First-principles data

alpha-Sn, substitutional Pb, sublattice concentration 1/32; HISS; DOS near EF (about ±0.4 eV): 0.028 states/eV per atom
Ga6Se5S in P3m1, neutral Se interstitial, 36-atom cell, from the pure elements; rVV10; defect formation enthalpy ΔHf: 1.83 eV
hexagonal Al3RhIr2Zr3 in P-62m, no. 189, (10-10)-oriented surface, 6.1 Å thick layer; r2SCAN+SOC; work function: 3.61 eV
orthorhombic TaMg2N3 in Cmc21, no. 36, (100)-oriented surface, 15.2 Å thick layer; r2SCAN+D3(BJ)-ATM; VBM depth below vacuum: 4.90 eV
rhombohedral ZrGe2N4 in R3m, no. 160, Fe-for-Ge substitution (3-fold site), sublattice concentration 1/8; SCAN0; calculated widest gap in the density of states around EF: 1.870 eV; calculated energy gap between occupied and unoccupied states: 0.000 eV; net μ_spin per cell: 4 μ_B; maximum local spin moment: 3.835 μ_B
tetragonal Bi2SnCd in I-42d, no. 122, neutral Cd vacancy, pure-element reservoirs, 32-atom supercell; PET-MAD-S 1.6 (machine-learned potential); defect formation enthalpy ΔHf: 0.94 eV
monoclinic Ru3Mo2Si3Ge2 in P2/m, no. 10, neutral Ru vacancy (next to 2 Ge, 2 Mo, 4 Ru and 6 Si), pure-element reservoirs, 30-atom supercell; vdW-DF-cx (remark: doubtful: it includes the strain energy of another functional's geometry); defect formation enthalpy ΔHf: 1.91 eV
tetragonal AlFe2W in P4/mmm, no. 123, (110)-oriented surface, 16.1 Å thick layer; optB86b-vdW; work function: 4.90 eV
cubic KCsSiF6 in F-43m, no. 216; SevenNet-l3i5 (machine-learned potential); Debye temperature from elastic wave velocities: 157.9 K
tetragonal Al2GaAsSb2 in I-4m2, no. 119; PET-OMAD-S+D3(BJ) (machine-learned potential); volume per atom: 25.9 Å3/atom
Si2GeSn in P-3m1, neutral Si vacancy (next to 1 Ge and 3 Sn), 32-atom cell, from the pure elements; PBEsol; defect formation enthalpy ΔHf: 1.21 eV
BiSeCl in Pnma; vdW-DF-C09; volume per atom: 26.9 Å3/atom